DFT results

formula & symmetry & theory & remark & result \\
\hline
orthorhombic Lu$_3$ScSe$_3$O$_4$ & Amm2, orthorhombic & GGA-PBEsol & doubtful: the k-mesh, or the interpolation on it, may be too coarse & hole mass (harmonic mean over directions) 0.094 m_e \\
tetragonal Li$_2$InAlTe$_4$ & I-4, tetragonal & r²SCAN & - & hole mass (harmonic mean over directions) 0.488 m_e; highest zone-centre vibration of the computed cell 325.3 cm⁻¹ \\
monoclinic Be$_2$Si$_2$Bi$_3$Sb & C2, monoclinic & r²SCAN & - & hole mass (harmonic mean over directions) 0.147 m_e \\
Al4PN3 & Pm-3m & GGA-PBEsol & - & hole mass (harmonic mean over directions) 0.417 m_e; shear modulus (Hill average) 157.4 GPa; Young's modulus (Hill average) 370.1 GPa; highest zone-centre vibration of the computed cell 702.4 cm⁻¹; Poisson's ratio (Hill average) 0.175; longitudinal speed of sound in a polycrystal 10.53 km/s \\
tetragonal ordered PtSe$_{0.75}$S$_{0.25}$ & I-42m, tetragonal & r²SCAN & doubtful & hole mass (harmonic mean over directions) 0.621 m_e \\
trigonal SrGeSO$_6$ & P312, trigonal & DFT-LDA & doubtful & hole mass (harmonic mean over directions) 4.914 m_e \\
monoclinic BaSr$_3$Mg$_2$P$_4$ & Cm, monoclinic & GGA-PBEsol & - & hole mass (harmonic mean over directions) 0.515 m_e; shear modulus (Hill average) 27.32 GPa; Young's modulus (Hill average) 68.19 GPa; highest zone-centre vibration of the computed cell 319.4 cm⁻¹; energy of mixing from Ba2MgP2 and Sr2MgP2 in the Cmc21 structure 15.18 meV/atom; Poisson's ratio (Hill average) 0.248 \\
AgHg2BS4 & I-4 & GGA-PBEsol & doubtful & hole mass (harmonic mean over directions) 0.164 m_e \\
Ca2MgSe3 & P-3m1 & GGA-PBEsol & - & hole mass (harmonic mean over directions) 0.388 m_e; shear modulus (Hill average) 35.02 GPa; Young's modulus (Hill average) 86.95 GPa; elastic constant C11 99.41 GPa; elastic constant C12 32.55 GPa \\
monoclinic RbTaSCl$_4$ & C2, monoclinic & DFT-LDA & doubtful & hole mass (harmonic mean over directions) 1.980 m_e \\
rhombohedral BaSr$_2$La$_4$O$_9$ & R3, rhombohedral & GGA-PBEsol & doubtful & hole mass (harmonic mean over directions) 1.858 m_e \\
rhombohedral BaSr$_2$Mn$_2$O$_8$ & R3m, rhombohedral & GGA-PBEsol & doubtful & hole mass (harmonic mean over directions) 2.366 m_e \\
monoclinic La$_2$NSeF & C2/m, monoclinic & GGA-PBEsol & doubtful & hole mass (harmonic mean over directions) 1.561 m_e \\
tetragonal KAuO & I4/mmm, tetragonal & r²SCAN & - & hole mass (harmonic mean over directions) 3.675 m_e \\
Ra2TlTaO6 & Fm-3m & r²SCAN & doubtful & hole mass (harmonic mean over directions) 0.766 m_e \\
rhombohedral ordered Ge$_{2.5}$Sn$_{0.5}$N$_4$ & R-3m, rhombohedral & GLLB-SC & doubtful & hole mass (harmonic mean over directions) 0.926 m_e \\
monoclinic K$_2$AuCuSe$_2$ & C2/m, monoclinic & DFT-LDA & - & hole mass (harmonic mean over directions) 0.322 m_e \\
RbLi2SbBr6 & R-3 & r²SCAN & doubtful & hole mass (harmonic mean over directions) 2.991 m_e \\
rhombohedral Mg$_3$InAlS$_6$ & R3m, rhombohedral & r²SCAN+D3(BJ) & - & hole mass (harmonic mean over directions) 0.829 m_e \\
Sr2CaB2O6 & C2/m & GGA-PBEsol & doubtful & hole mass (harmonic mean over directions) 1.562 m_e \\
orthorhombic Ca$_2$Zn$_3$Se$_4$Te & Imm2, orthorhombic & r²SCAN & - & hole mass (harmonic mean over directions) 1.020 m_e \\
orthorhombic In$_2$Ga$_3$AsSb$_4$ & Imm2, orthorhombic & HSE & doubtful: the gap is so narrow that the bands may be inverted & hole mass (harmonic mean over directions) 0.052 m_e \\
tetragonal Sr$_2$CaBN$_3$ & P4/mmm, tetragonal & r²SCAN & doubtful & hole mass (harmonic mean over directions) 0.670 m_e \\
triclinic BeCdZn$_4$S$_2$TeSe$_3$ & P1, triclinic & DFT-LDA & - & hole mass (harmonic mean over directions) 0.265 m_e \\
tetragonal SrCu$_2$S$_2$ & I4/mmm, tetragonal & GGA-PBEsol & - & hole mass (harmonic mean over directions) 1.259 m_e; shear modulus (Hill average) 30.83 GPa; Young's modulus (Hill average) 82.01 GPa; elastic constant C11 155.6 GPa; elastic constant C12 32.30 GPa \\
Ag3SnF7 & Cm & r²SCAN & doubtful & hole mass (harmonic mean over directions) 6.171 m_e \\
orthorhombic SrSn$_3$Se$_4$ & Cmmm, orthorhombic & HSE & doubtful: the gap is so narrow that the bands may be inverted & hole mass (harmonic mean over directions) 0.049 m_e \\
RbNaZnS2 & C2/c & BEEF-vdW & - & hole mass (harmonic mean over directions) 0.977 m_e \\
rhombohedral ordered Si$_{1.5}$Ge$_{1.5}$N$_4$ & R-3m, rhombohedral & GGA-PBEsol & - & hole mass (harmonic mean over directions) 0.824 m_e; shear modulus (Hill average) 204.5 GPa; Young's modulus (Hill average) 488.9 GPa; elastic constant C11 583.5 GPa; elastic constant C12 129.7 GPa \\
tetragonal Al$_4$PBiSb$_2$ & P-4m2, tetragonal & r²SCAN & - & hole mass (harmonic mean over directions) 0.187 m_e \\
tetragonal LiZnP (lithium zinc phosphide) & P4/nmm, tetragonal & r²SCAN & - & hole mass (harmonic mean over directions) 0.349 m_e \\
trigonal SrCaNCl & P-3m1, trigonal & r²SCAN & doubtful & hole mass (harmonic mean over directions) 4.585 m_e \\